Computed values

HSE06@PBE run on WSeTe (P63mc), two-dimensional structure, 1 layer (remark: doubtful) finished: CBM depth below vacuum = 3.5 eV
SCAN run on TaNb4VN6 (P-6) finished: calculated E_g = 0.0 eV
MEAM (force field) run on CrCo2 (101) (I4/mmm), 9.5 Å film finished: surface energy γ = 2.0 J/m²
PET-OMAD-S (machine-learned potential) run on PdF4 (100) (I41md), 9.9 Å film finished: surface energy γ = 0.6 J/m²
PBE run on Sn3Ge3Si4 (R3m), P substituting for Si (site 1 of 4), 25% P (remark: doubtful) finished: average DOS within approximately ±0.4 eV of the Fermi level = 0.274 states/eV per atom
PBEsol run on ScTaB4 (Pmmm), neutral missing Sc atom, under -1.5% of biaxial strain in the (001) plane ({10-10} on the underlying hexagonal axes), 24-atom cell finished: average DOS within approximately ±0.4 eV of the Fermi level = 0.167 states/eV per atom
vdW-DF-cx run on MgCdSn2O6 (R3), V substituting for Sn (site 1 of 2), 1 in 8 (remark: doubtful: it includes the strain energy of another functional's geometry) finished: substitutional energy = -2.1 eV
r²SCAN run on CsRbCl2 (10-10) (P-3m1), 16.0 Å film finished: calculated minimum direct band gap = 5.314 eV